Simulation summary

gaseous IrI⁻ (quartet, anion of: iridium monoiodide) was studied in ωB97M-V//ωB97X-D3(BJ) (remark: a ground state's spin is unsure), where its ΔE_elec (doublet − quartet) equals 0.04 eV.

Within HSE06, an interstitial H atom next to an interstitial H atom in corundum (Al2O3) (charge -1, spin 1/2, about C1 symmetry, nucleus: O with 4 Al at 1.86 to 1.95 Å and 1 H at 2.03 Å, 2.03 Å from the atom with the most spin) (remark: this charge is never the stable one) is found to have a principal component of A(¹⁷O) with the smallest absolute value of -29.8 MHz, a ¹⁷O A-tensor eigenvalue of intermediate magnitude of -29.8 MHz, a principal component of A(¹⁷O) with the largest absolute value of -57.8 MHz and an A_iso^core(¹⁷O) of 6.87 MHz.